First-principles data

triclinic C34H32CoN6O6 (P-1) by r2SCAN+rVV10 shifted to the HSE06 gap -> principal refractive index at 589 nm (36° from b) 1.71, n (λ = 589 nm, E at 25° to a) 1.85, RI at 589 nm (38° from the c axis) 2.23
rhombohedral BiMg2ZrO6 (R3) by r2SCAN shifted to the HSE06 gap -> refractive index for 589 nm light polarised normal to the c axis 2.47, refractive index n in the crystallographic c direction at λ = 589 nm 2.31
monoclinic Cs3La2US6 (C2/m) by r2SCAN+rVV10 shifted to the HSE06 gap -> n (λ = 589 nm, E at 4° to a) 1.99, index of refraction along b at a wavelength of 589 nm 2.08, n(589 nm) nearly ⊥ ab 2.17
Y5As2O10Cl (C2/m) by r2SCAN shifted to the HSE06 gap -> RI at 589 nm (4° from the c axis) 1.98, index of refraction along b at a wavelength of 589 nm 2.05, RI at 589 nm (almost normal to the bc plane) 2.06